Simulation summary

G0W0@ωB97X-D3(BJ)//ωB97X-D3(BJ) gives gaseous RhCp(py) (name: (cyclopentadienyl)(pyridine)rhodium) (remark: not checked against measurements) a binding energy of occupied level 7 counted down from the HOMO, degenerate levels counted once of 9.8 eV, a binding energy of occupied level 8 counted down from the HOMO, degenerate levels counted once of 10.8 eV, a binding energy of occupied level 9 counted down from the HOMO, degenerate levels counted once of 12.3 eV, a binding energy of occupied level 10 counted down from the HOMO, degenerate levels counted once of 13.0 eV, a binding energy of occupied level 11 counted down from the HOMO, degenerate levels counted once of 13.2 eV and a binding energy of occupied level 12 counted down from the HOMO, degenerate levels counted once of 13.8 eV.

G0W0@ωB97X-D3(BJ)//ωB97X-D3(BJ) predicts that gaseous SiCl2(CO) (name: carbonyldichlorosilicon) has a binding energy of occupied level 7 counted down from the HOMO, degenerate levels counted once of 15.1 eV, a binding energy of occupied level 8 counted down from the HOMO, degenerate levels counted once of 17.0 eV and a binding energy of occupied level 9 counted down from the HOMO, degenerate levels counted once of 17.6 eV.

G0W0@ωB97X-D3(BJ)//ωB97X-D3(BJ) gives gaseous Ru(allyl)I(CO)3 (name: (allyl)tricarbonyliodoruthenium) (remark: not checked against measurements) a binding energy of occupied level 7 counted down from the HOMO, degenerate levels counted once of 14.0 eV, a binding energy of occupied level 8 counted down from the HOMO, degenerate levels counted once of 15.3 eV, a binding energy of occupied level 9 counted down from the HOMO, degenerate levels counted once of 16.2 eV, a binding energy of occupied level 10 counted down from the HOMO, degenerate levels counted once of 16.3 eV, a binding energy of occupied level 11 counted down from the HOMO, degenerate levels counted once of 16.6 eV and a binding energy of occupied level 12 counted down from the HOMO, degenerate levels counted once of 17.1 eV.

G0W0@ωB97X-D3(BJ)//ωB97X-D3(BJ) predicts that gaseous SiEt3Cl (name: chlorotriethylsilane) has a binding energy of occupied level 7 counted down from the HOMO, degenerate levels counted once of 13.2 eV, a binding energy of occupied level 8 counted down from the HOMO, degenerate levels counted once of 13.6 eV, a binding energy of occupied level 9 counted down from the HOMO, degenerate levels counted once of 14.1 eV, a binding energy of occupied level 10 counted down from the HOMO, degenerate levels counted once of 14.7 eV, a binding energy of occupied level 11 counted down from the HOMO, degenerate levels counted once of 15.3 eV and a binding energy of occupied level 12 counted down from the HOMO, degenerate levels counted once of 15.7 eV.

G0W0@ωB97X-D3(BJ)//ωB97X-D3(BJ) predicts that gaseous GeH2F2 (name: difluorogermane) has a binding energy of occupied level 7 counted down from the HOMO, degenerate levels counted once of 16.5 eV.

G0W0@ωB97X-D3(BJ)//ωB97X-D3(BJ) gives gaseous LaH(NEtMe)2 (name: bis(ethylmethylamido)hydridolanthanum) (remark: not checked against measurements) a binding energy of occupied level 7 counted down from the HOMO, degenerate levels counted once of 12.7 eV, a binding energy of occupied level 8 counted down from the HOMO, degenerate levels counted once of 13.3 eV, a binding energy of occupied level 9 counted down from the HOMO, degenerate levels counted once of 13.7 eV, a binding energy of occupied level 10 counted down from the HOMO, degenerate levels counted once of 14.3 eV, a binding energy of occupied level 11 counted down from the HOMO, degenerate levels counted once of 14.4 eV and a binding energy of occupied level 12 counted down from the HOMO, degenerate levels counted once of 14.8 eV.

G0W0@ωB97X-D3(BJ)//ωB97X-D3(BJ) gives gaseous Mn(MeCp) (name: (methylcyclopentadienyl)manganese) (remark: not checked against measurements) a binding energy of occupied level 7 counted down from the HOMO, degenerate levels counted once of 12.2 eV, a binding energy of occupied level 8 counted down from the HOMO, degenerate levels counted once of 12.3 eV, a binding energy of occupied level 9 counted down from the HOMO, degenerate levels counted once of 12.3 eV, a binding energy of occupied level 10 counted down from the HOMO, degenerate levels counted once of 12.4 eV, a binding energy of occupied level 11 counted down from the HOMO, degenerate levels counted once of 12.6 eV and a binding energy of occupied level 12 counted down from the HOMO, degenerate levels counted once of 12.8 eV.

G0W0@ωB97X-D3(BJ)//ωB97X-D3(BJ) predicts that gaseous GeF (name: fluorogermylidyne radical) (remark: not checked against measurements) has a binding energy of occupied level 7 counted down from the HOMO, degenerate levels counted once of 17.9 eV and a binding energy of occupied level 8 counted down from the HOMO, degenerate levels counted once of 35.6 eV.